Within GGA-PBEsol, Y8SnSb3Te4 in R-3m is found to have an average DOS within approximately ±0.4 eV of the Fermi level of 0.349 states/eV per atom, a G_VRH of 37.25 GPa, a polycrystalline Young's modulus (Hill) of 93.70 GPa, a C11 of 112.6 GPa, a C12 of 32.96 GPa and a C13 of 49.01 GPa.

A Si_P center (site 1 of 3) in tetragonal ordered InP0.375Sb0.625 in P4mm (1 in 6) was studied in r²SCAN, where its average DOS within approximately ±0.4 eV of the Fermi level equals 0.374 states/eV per atom.

orthorhombic In2PdNiSr2 in Pmn2_1 was studied in LDA, where its average DOS within approximately ±0.4 eV of the Fermi level equals 0.607 states/eV per atom.

Within r²SCAN, a Zn_Cu center in orthorhombic CuMgSb in Pnma (1 in 8) is found to have an average DOS within approximately ±0.4 eV of the Fermi level of 0.166 states/eV per atom.

A Na_Ir center in hexagonal Ir3Ca5O12 in P-62m (1 in 6) was studied in TM, where its average DOS within approximately ±0.4 eV of the Fermi level equals 0.575 states/eV per atom.

Within r²SCAN, NiAl2O4 in Fd-3m (remark: doubtful: the cells may differ in a second way, such as a distortion that only some of them made, so their differences needn't come from the stated change) is found to have an average DOS within approximately ±0.4 eV of the Fermi level of 0.125 states/eV per atom.

A neutral V_Sn center in tetragonal SnGaPt4 in P4/mmm (24-atom cell) was studied in SCAN+rVV10, where its average DOS within approximately ±0.4 eV of the Fermi level equals 0.419 states/eV per atom.

A neutral V_Sn center in tetragonal SnZnPdIr in I-4m2 (32-atom cell) was studied in SOGGA11, where its average DOS within approximately ±0.4 eV of the Fermi level equals 0.316 states/eV per atom.

A neutral V_Ga center in hexagonal Ga2CuMg6 in P-62m (27-atom cell) was studied in HSE, where its average DOS within approximately ±0.4 eV of the Fermi level equals 0.299 states/eV per atom.

A Cd_Ag center (site 3 of 3) in trigonal AgCo in P-3m1 (4.17% Cd) was studied in TASK, where its average DOS within approximately ±0.4 eV of the Fermi level equals 0.662 states/eV per atom, its DOS spin polarization near EF equals -62.11 %, its cell spin magnetic moment equals 45.75 μB and its largest local spin magnetic moment μ_spin equals 2.042 μB.

Within GGA-PBEsol, Sb substituting for Si in FeAl3Si2 in Pbcn (1 in 8) is found to have an average DOS within approximately ±0.4 eV of the Fermi level of 0.252 states/eV per atom.

Within r²SCAN, monoclinic Cu5Se2O in P2_1/m is found to have an average DOS within approximately ±0.4 eV of the Fermi level of 0.359 states/eV per atom.

Within optPBE-vdW, a neutral O_i center in trigonal W2TaTi2N5 in P3m1 (40-atom cell) is found to have an average DOS within approximately ±0.4 eV of the Fermi level of 0.401 states/eV per atom.

Within r²SCAN, LaRhPdSi2 in I-4m2 is found to have an average DOS within approximately ±0.4 eV of the Fermi level of 0.692 states/eV per atom.

Within WC, a Bi_Ge center (site 3 of 6) in monoclinic Ge6Si3C in Cm (1 in 18) is found to have an average DOS within approximately ±0.4 eV of the Fermi level of 0.188 states/eV per atom.

Within r2SCAN+SOC, Zr10Ti2PdIn3 in Pmm2 (far pair) is found to have an average DOS within approximately ±0.4 eV of the Fermi level of 1.042 states/eV per atom.

tetragonal ordered Ba0.5Sr0.5TaIr in P4mm was studied in GGA-PBEsol, where its average DOS within approximately ±0.4 eV of the Fermi level equals 0.841 states/eV per atom and its mixing enthalpy with respect to P4/nmm SrTaIr and P4/nmm BaTaIr equals 9.380 meV/atom.

Within optPBE-vdW, Ti3NiS6 in P-31c is found to have an average DOS within approximately ±0.4 eV of the Fermi level of 0.480 states/eV per atom.

A neutral V_Au center (10-fold site) in monoclinic In2Au4Sb in P2_1/m (28-atom cell) was studied in r²SCAN, where its average DOS within approximately ±0.4 eV of the Fermi level equals 0.385 states/eV per atom.

An Al_Mg center in hexagonal MgCa5 in P-6m2 (1 in 4) was studied in LDA, where its average DOS within approximately ±0.4 eV of the Fermi level equals 1.160 states/eV per atom.

rhombohedral Al4CuCoTi2 in R-3m was studied in GGA-PBEsol, where its average DOS within approximately ±0.4 eV of the Fermi level equals 0.837 states/eV per atom.

A Mn_Ti center in rhombohedral CuCo3TaTi in R3m (1 in 4) was studied in GGA-PBEsol, where its average DOS within approximately ±0.4 eV of the Fermi level equals 1.331 states/eV per atom, its DOS spin polarization near EF equals -11.52 %, its cell spin magnetic moment equals 4.362 μB and its largest local spin magnetic moment μ_spin equals 2.865 μB.

Within GGA-PBEsol, a neutral Ta-on-Nb antisite (site 4 of 5) in TaNb5As2P4 in Cm (36-atom cell) is found to have an average DOS within approximately ±0.4 eV of the Fermi level of 0.239 states/eV per atom.

Within GGA-PBEsol, tetragonal BiPd2La2 in P4/mbm is found to have an average DOS within approximately ±0.4 eV of the Fermi level of 0.603 states/eV per atom.

A Hg_Ga center in L12 GaFe3 (25% Hg) was studied in r²SCAN, where its average DOS within approximately ±0.4 eV of the Fermi level equals 0.588 states/eV per atom, its DOS spin polarization near EF equals -51.22 %, its cell spin magnetic moment equals 30.14 μB and its largest local spin magnetic moment μ_spin equals 2.673 μB.

monoclinic BiAg3Te4 in C2/m was studied in HISS, where its average DOS within approximately ±0.4 eV of the Fermi level equals 0.330 states/eV per atom.

A neutral Ga_Zn center (next to 4 Mg and 8 Pd) in tetragonal GaZn2Pd4Mg in P4/mmm (32-atom cell) was studied in HSE, where its average DOS within approximately ±0.4 eV of the Fermi level equals 0.255 states/eV per atom.

Within M11-L, tetragonal HfSc3Mg2 in P4/mmm is found to have an average DOS within approximately ±0.4 eV of the Fermi level of 0.751 states/eV per atom.

A neutral V_Mg center (next to 2 Al and 10 Mg) in trigonal SnAlMg14 in P312 (48-atom cell) was studied in HSEsol, where its average DOS within approximately ±0.4 eV of the Fermi level equals 0.388 states/eV per atom.

Within r2SCAN+SOC, a Ta_Zr center in trigonal Bi2VZr3Hf3 in P31m (1 in 9) (remark: doubtful: the cells may differ in a second way, such as a distortion that only some of them made, so their differences needn't come from the stated change) is found to have an average DOS within approximately ±0.4 eV of the Fermi level of 0.732 states/eV per atom.

An Ag_In center in orthorhombic In2PtSc in Cmcm (1 in 16) was studied in HISS, where its average DOS within approximately ±0.4 eV of the Fermi level equals 0.286 states/eV per atom.

A neutral La_i center in monoclinic Zn2Pt3La2 in P2_1/m (28-atom cell) was studied in AM05, where its average DOS within approximately ±0.4 eV of the Fermi level equals 0.527 states/eV per atom.